Computed values

A Zr atom (in C3H9NOZr; bonded to N and O, and to 3 O of the surface) of the adsorbed product of the step (O)2Zr(NEtMe)2* + H2O → (O)2Zr(NEtMe)(OH)* + HNEtMe (earlier: Zr(NEtMe)4 binds at O-H and loses NEtMe as HNEtMe, then the grafted group loses NEtMe as HNEtMe to another O-H) on hydroxylated monoclinic ZrO2 (-111) facet with 4.5 μ-OH groups per nm² (θ = 0.75 nm⁻²) was studied in r2SCAN ΔSCF on r2SCAN+rVV10 geometries (remark: its lab check passed, but had no case like this; its calibration, in a metal, may not carry over; the product may have lower forms; less sure for a transition metal in a compound), where its Zr 3d5/2 core-level binding energy (CLBE, from the surface's pre-adsorption vacuum level, aligned to one measured peak) equals 185.40 eV. A Si dangling bond (backed by two N and one O) with added F (charge 0; 3.2 Å into the amorphous Si2N2O from the interface; nearest its centre are F at 0.8 Å, Si at 0.8 Å and O at 1.9 Å) in a stack of Si2N2O on Si(001) was studied in PBEsol on HSE06 geometries (remark: atoms' shifts narrowly missed their lab check; one small model of the interface), where its defect-induced O 1s BE shift in the initial-state approximation (one atom, 3.0 Å from the defect center) equals -0.28 eV, its defect-induced O 1s BE shift in the initial-state approximation (one atom, 3.1 Å from the defect center) equals 0.00 eV, its change in Si 2p binding energy on introducing the defect (initial-state model, single atom, lower in value of 2 kinds of site 3.1 Å from the defect centre) equals -0.03 eV, its defect-induced initial-state Si 2p binding-energy shift for one atom 3.1 Å from the defect center (higher-valued of 2 site types at that distance) equals 0.05 eV, its defect-induced Si 2p BE shift in the initial-state approximation (one atom, 3.2 Å from the defect center) equals 0.02 eV and its defect-induced Si 2p BE shift in the initial-state approximation (one atom, 3.4 Å from the defect center) equals 0.12 eV. Within r2SCAN, a barium-on-niobium substitution (BaNb) in B-niobium(V) oxide [C2/c] is found to have a number of unpaired electrons in the +3 charge state of 0.0, a number of unpaired electrons in the +1 charge state of 0.0, a number of unpaired electrons in the 0 charge state of 1, a number of unpaired electrons in the -1 charge state of 0.0, a number of unpaired electrons in the -3 charge state of 0.0 and a m_loc(Ba), q = 0, PAW-sphere projection of 0.00 Bohr magnetons. A titanium-on-silicon substitution complexed with a magnesium-on-silicon substitution (TiSi–MgSi) in 4H-silicon carbide [P63mc] (4H polytype, charge -1, spin 1/2, on the quasi-cubic site of Si and the quasi-cubic site of Si, about C1 symmetry, nucleus: Ti with 4 C at 1.92 to 2.03 Å, part of the defect, 4.97 Å from the atom with the most spin) was studied in DD-PBE0 on HSE06 geometries, where its net unpaired spin inside the atomic Voronoi polyhedron equals 0.039 electrons. Within ωB97X-D3(BJ), the homogeneous gas-phase protolytic reaction between MoO2Cl2 and CH3CH2OH producing MoO2(CH3CH2O)Cl and HCl is found to have a reacting Mo-Cl bond length in reactant 1 of 2.24 Å, a Mayer bond order of the first reactant's reacting molybdenum–chlorine bond of 1.00, a Mo partial charge in the first reactant (Hirshfeld scheme) of 0.89 e, a length of the reacting H–O bond in the second reactant of 0.96 Å and a BO_Mayer(H–O) of the reacting bond in reactant 2 of 0.98. The band of the bend of OH bonded to two Ir (mixed with the skeletal bend at CH bonded to two C and Ru; the lower in wavenumber of 2 such; one mode per cell) at the reacting site after the step Ru(EtCp)2 → C14H17Ru* + H* (Ru(EtCp)2 dissociates at a C-H bond of an ethyl's CH3) on Ir(111) with a (2×2) O adlayer at quarter-monolayer coverage in fcc hollows (1.0 nm² supercell) was studied in PBEsol (remark: such values missed their lab check in r2SCAN+rVV10; the product may have lower forms), where its wave number (harmonic) equals 636 cm⁻¹. The reaction S(g) → S(surface) on (010) face of orthorhombic NiSi (Pnma, b shortest), initially bare, with sulfur adsorbed at an areal density of 10.6 atoms nm⁻² (surface unit cell of 1.13 nm²) was studied in RPBE//r2SCAN+rVV10 (remark: not checked against measurements; a rebuilt layer, which a real surface needn't reach; the starting surface has a lower form), where its mean ΔE_rxn from zero up to this coverage equals -3.79 eV. The recoil ejection of O from the surface of bare bixbyite Y2O3(111) (one trajectory, outermost O atom with 3 O-Y bonds to the surface given 12.43 eV at 25° from the outward surface normal, random unshadowed azimuth, cell area 1.94 nm², T = 0 K) was studied in r2SCAN molecular dynamics, where its O kinetic energy perpendicular to the surface at 52.48 fs equals 1.51 eV and its O kinetic energy perpendicular to the surface at 64.73 fs equals 1.26 eV. Within PBEsol ΔSCF on r2SCAN+rVV10 geometries, a surface O atom (bonded to 2 Al, and to Zr of the adsorbate; 0.2 Å above the adsorbate-free surface's top heavy atom; one of 2 alike) beside intact adsorbed ZrCl4 on bare, unpassivated amorphous Al2O3 (θ = 0.90 nm⁻²) (remark: its lab check passed, but had no case like this; one small patch, and a learned potential made the glass; at best metastable, as a reacted form is lower) is found to have an O 1s core-level binding energy (CLBE, from the surface's pre-adsorption vacuum level, aligned to one measured peak) of 536.75 eV and an oxygen 1s core-electron binding energy shift (ΔCEBE) from the same level in the substrate of -0.14 eV. Within DD-PBE0 on HSE06 geometries, a potassium interstitial defect complexed with a carbon-on-silicon substitution (K_i–C_Si) in α-quartz silicon dioxide [P3221] (charge 0, spin 1/2, about C1 symmetry, nucleus: O with 1 C at 1.31 Å and 1 Si at 1.62 Å, 1.31 Å from the atom with the most spin) is found to have a ¹⁷O hyperfine coupling (Axx + Ayy + Azz)/3 of -73.8 MHz, a ¹⁷O dipolar hyperfine coupling T (A∥ = a_iso + 2T) of -15.2 MHz, a ¹⁷O quadrupole coupling constant of -10.2 MHz and a net unpaired spin inside the atomic Voronoi polyhedron of 0.086 electrons. A surface Si atom (bonded to Si and 2 Ge, and to F of the adsorbate; 0.5 Å below the adsorbate-free surface's top heavy atom; one of 2 alike) beside reacted WF6 (split into F5W (on Ge and Si) and F (on Si)) on clean p(2×2)-reconstructed Si0.5Ge0.5(100) surface with asymmetric dimers (θ = 0.82 nm⁻²) was studied in r2SCAN ΔSCF on r2SCAN+rVV10 geometries (remark: its lab check passed, but had no case like this; one random arrangement of the alloy; other products may be lower), where its initial-state part of BE(Si 2p3/2) − BE(substrate Si 2p3/2) equals 0.68 eV. The removal of one surface atom as H2O(g) on initially clean anatase TiO2(001) after adsorption of 3.1 HBr/nm² (surface unit cell of 1.28 nm²) was studied in r2SCAN+rVV10 (remark: not checked against measurements; a rebuilt layer, which a real surface needn't reach; an upper bound; the starting surface has a lower form), where its lowest-energy removal cost among the sites examined, any ligands taken off the surface equals 1.17 eV.